Simulation summary

pristine (0001) face of beta-Si₃N₄, band of the symmetric C-H stretch of CH2 bonded to C and N (one mode per cell) at the reacting site after the step Hf(NEtMe)4 → Hf(NEtMe)3* + NEtMe*, cell covering 1.5 square nanometres | PBEsol (remark: not checked against measurements; the product may have lower forms; rough, from few k-points) | integrated IR absorption intensity per cell, summed over both in-plane polarisations: 63 km/mol
clean tungsten (110) surface, reaction Hf(NEtMe)4 → Hf(NEtMe)3* + NEtMe* (Hf(NEtMe)4 = tetrakis(ethylmethylamido)hafnium) at a full inhibitor layer of butanethiol (bound by BuSH → C4H9* + S* + ½ H2; 2.7 per nm²), cell footprint 1.48 nm² | optB88-vdW//r2SCAN+rVV10 (remark: not checked against measurements; the inhibitors move aside, over an unknown barrier) | transition-state level, with the zero of energy at the separated reactants: 0.86 eV | ΔE‡ shift of the TS level by the inhibitor (inhibited − uninhibited, best site on each): 3.54 eV | ΔE_rxn (separated reactants → adsorbed products): 0.48 eV
adsorbate-free Cu(111), N atom (bonded to H, and to 3 Cu of the surface) of intact adsorbed NH, coverage 1.14 × 10¹⁴ cm⁻² | r2SCAN on r2SCAN+rVV10 geometries | Bader effective charge of nitrogen in the ground state: -1.21 e | QTAIM charge of N in the presence of the core hole, including the hole's charge: -1.23 e | increase in the adsorbate's Bader electron population with the core hole (an overestimate of the charge transfer): 0.83
4H-CSi in P6₃mc, (B_C + B_C) complex, most stable geometry for each charge state | r2SCAN (remark: not checked against measurements) | relaxation volume in charge state -1 with the Fermi level at the valence band maximum: 9.8 Å³ | defect relaxation volume in charge state -1 at EF = E_CBM: 9.4 Å³ | change in formation energy per unit tensile biaxial strain in the (001) plane for charge state -1 with the Fermi level at the valence band maximum: -171 meV/% | dE_f/dε for uniaxial stress ∥ [100] (ε > 0 in tension, q = -1, EF = E_VBM, min. over orientations): -106 meV/% | upper limit over orientations of the formation energy vs. tensile strain slope, uniaxial stress along [100], charge -1, Fermi energy at the valence band edge: 7 meV/%
HfO₂:Ca (Pca2₁, 6.25% cation-site substitution, 3.12% of O sites vacant for charge balance), single-domain (111) epitaxial film at +2% in-plane biaxial strain, single Hf₃₀Ca₂O₆₂ SQS, 1 ∥ long axis, 3 ∥ polarization defined relative to the fluorite phase | LDA (remark: not checked against measurements) | elastic stiffness coefficient c44 (Voigt notation): 72 GPa | elastic stiffness coefficient c55 (Voigt notation): 62 GPa | elastic stiffness coefficient c66 (Voigt notation): 92 GPa
amorphous phase of In-Ga-Zn-O with 3:2:1 cation stoichiometry, In atom (with a share of the trapped electrons; neighbours O at 2.13, 2.20, 2.22, 2.28 and 2.59 Å; nearest metal In at 2.87 Å; 2.07 Å from the defect) at an O vacancy (charge 0; the missing O was bonded to 2 In and 2 Ga; nearest metals In at 2.1 Å, In at 2.1 Å, Ga at 2.1 Å, Ga at 2.4 Å and In at 3.5 Å) | LAK on r2SCAN geometries (remark: such values missed their lab check, which had only other elements; a learned potential made the glass) | nuclear quadrupole interaction constant C_Q(¹¹⁵In): -249 MHz | quadrupolar asymmetry: 0.67
the aqueous cleavage of the Si-N bond of Si(OH)3-NH2 (a cluster model of silicon nitride) by NH2OH (by its O), 3 further explicit waters, etchant at 1 mol/L, an alternative to the lowest path found, associative path | ωB97M-V/SMD//B3LYP-D4 (remark: this method missed its lab check; ωB97M-V's Si-N barriers are far below those from measured etch rates) | free energy of activation ΔG_act (25 °C, max. rise from reactants or any prior minimum): 61.4 kJ mol⁻¹
aqueous cleavage of the Si-H bond of SiH(SiH3)2-H (a cluster model of silicon) by two HF, 1 M pre-complexed etchant, +3 explicit H2O, associative route | ωB97M-V/C-PCM//B3LYP-D4 (remark: this method missed its lab check; in ωB97M-V/SMD it lies below a neighboring minimum, so is no barrier from that side) | Gibbs free energy of TS2 (Si–H bond cleavage with H transfer) relative to the separated reactants at 25 °C: 100.7 kJ mol⁻¹
m-phase HfO₂(001) on an amorphous SiO₂ layer, O atom (bonded to 2 Si at 1.62 to 1.64 Å with an angle of 135°; 5.5 Å from the defect's centre; 3.7 Å into the amorphous SiO2 from the interface) at an O vacancy (charge -1; spin moment 1 μB; 0.5 Å into the monoclinic HfO2 from the interface) in a stack | HSE06 ΔSCF (remark: atoms' shifts narrowly missed their lab check; one small model of the interface; the mean of any spin-split line) | defect-induced shift in the O 1s binding energy of the same atom: -0.57 eV
RuF on Ru(0001) with 23.6 preadsorbed B atoms per nm², 1.02 nm² of surface per periodic cell | rev-vdW-DF2 (remark: this method missed its lab check on clean surfaces; the layer has a lower arrangement that the search missed; the search may have missed a lower arrangement of the layer) | formation energy referenced to solid Ru and gas-phase HF and H₂: -0.92 eV | ΔE_ads relative to the clean surface (positive = weaker adsorption): -1.17 eV
interstitial O in amorphous In-Ga-Zn oxide (In:Ga:Zn = 4:1:1), charge -2, as an oxide ion, with O bonded to In at 2.19 Å, In at 2.19 Å, In at 2.22 Å, In at 2.28 Å | r2SCAN (remark: a learned potential made the glass) | highest harmonic vibrational frequency of the defect atoms (host fixed): 496 cm^-1 | Bader charge of that O: -1.27 e
cyclo[CH(SiCl₂)CHCHCHCH](ads) → C5H5(ads) + SiCl₂(ads) over Ni/Si-terminated NiSi (111) | optB88-vdW//rev-vdW-DF2 (remark: the same calculation in rev-vdW-DF2 missed its lab check; the barrier may be too low, as DFT didn't follow the whole path) | activation energy from the adsorbed reactant: 0.44 eV
wurtzite Al₀.₆₇Sc₀.₃₃N with charge-compensating vacancies on 2.08% of cation sites and 2.08% of N sites, relaxed lattice parameters and positions (zero stress), one Al₃₁Sc₁₆N₄₇ SQS, no configurational averaging | r2SCAN+rVV10 | low-frequency dielectric constant for E ⊥ c, clamped cell: 9.59 | static dielectric constant along c at fixed strain: 14.02
electron-induced cleavage of a free Co(CO)₄ molecule into neutral Co(CO)₃, the CO⁺ fragment ion and 2 outgoing electrons | B2GP-PLYP-D3(BJ)//ωB97X-D3(BJ) (remark: not checked against measurements; spin-contaminated) | thermochemical threshold at 0 K: 15.78 eV
reaction Ti(CH3CH(CH3)O)3(NH2)* → Ti(CH3CH(CH3)O)3* + NH2* on N/Ti-terminated TiN(100) | harmonic transition-state theory on r2SCAN+rVV10//rev-vdW-DF2 (remark: the same calculation in rev-vdW-DF2 missed its lab check on barriers) | log10 of the forward rate constant in s⁻¹ at 200 °C: -4.9 | log10 of the forward rate constant in s⁻¹ at 300 °C: -1.5 | log10 of the forward rate constant in s⁻¹ at 400 °C: 0.8 | lg(k_rev/s⁻¹) at 300 °C, site-normalised, unit coverages: 11.2
cubic Rh in Fm-3m, unsupported 0.76-nm-thick nanosheet with (100) faces, made, slab of 4 atomic layers, ordered Cl adlayer (6.9 atoms/nm²) on the top surface, 300 K, transport along [011] | RPBE on rescaled r2SCAN geometries (remark: not checked against measurements; for the clean film: functionals differ widely on its moments) | ballistic conductance relative to the clean film along the same crystal direction: 0.686
α-cristobalite SiO₂(101) slab with single (Q3) silanols at a coverage of 4.9 nm⁻², O atom (in a molecule with no bond to the surface; bonded to H and C; accepting 2 H bonds from O, donating an H bond to O) of intact adsorbed iPrOH, coverage 0.61 × 10¹⁴ cm⁻² | HSE06 ΔSCF on r2SCAN+rVV10 geometries (remark: not checked against measurements) | core-level O 1s binding-energy shift (relative to O bonded to H and C in gaseous iPrOH): 0.13 eV
CH3CC adsorbed on Ir(111) | r2SCAN+rVV10//rev-vdW-DF2 (remark: the same calculation in rev-vdW-DF2 missed its lab check) | ΔEf [CH₄(g)/H₂(g) reference]: 2.94 eV
monoclinic HfO2 in P21/c, interstitial Ni | DD-RSH-CAM (remark: a lower state may be missing; this method missed its lab check on levels) | emission linewidth at 300 K for hole capture by the +1 charge state: 0.65 eV
Si(100)-(2×1), with one NH2 and one H on each dimer, and every NH2 on the same side of the row, Cl atom (bonded to B; one of 3 alike) of intact adsorbed BCl3, coverage 0.85 per nm² | PBEsol ΔSCF on r2SCAN+rVV10 geometries (remark: not checked against measurements) | Cl 2p3/2 binding energy shift relative to Cl bonded to B in gas-phase BCl₃: -3.42 eV
gaseous MoOFCl, name: chlorofluorooxomolybdenum | ωB97M-V//ωB97X-D3(BJ) (remark: not checked against measurements) | ionisation energy (vertical): 9.86 eV | adiabatic ionization potential: 9.48 eV | vertical electron affinity EA_v: 1.85 eV | EA_ad: 1.97 eV | negative-ion vertical detachment energy: 2.05 eV
CsCl-type AlNi, Rh_Ni defect | PBEsol (remark: not checked against measurements) | Ω_rel: 3.6 Å³ | dE_f/dε for biaxial strain in the (001) plane, tension positive: -27 meV/% | formation energy change per unit tensile strain under [100] uniaxial stress: -8 meV/%
[AgCl(OH)]− in water, linear singlet complex | B3LYP-D4/C-PCM with no outer waters | O–H bond length for the most positively charged H: 0.969 Å | vibrational zero-point energy: 32.0 kJ mol⁻¹ | coordination number of the Ag center: 2
shorted MIM capacitor with a wurtzite Al₀.₇₅Sc₀.₂₅N(0001) dielectric and Cu(111) electrodes, 8 cation planes thick, ordered alloy with zigzag chains of the rarer cation, fcc Cu strained to fit the film, abrupt single-domain model, at the interface that the polarization points away from | r2SCAN+rVV10 (remark: not checked against measurements) | interfacial N–Cu contact density (N in the film, Cu in the electrode): 19.5 per nm² | shortest contact distance between film N and electrode Cu atoms: 2.07 Å | average N(film)–Cu(electrode) bond length: 2.19 Å | interfacial Al–Cu contact density (Al in the film, Cu in the electrode): 13.9 per nm² | shortest contact distance between film Al and electrode Cu atoms: 2.70 Å | average Al(film)–Cu(electrode) bond length: 2.75 Å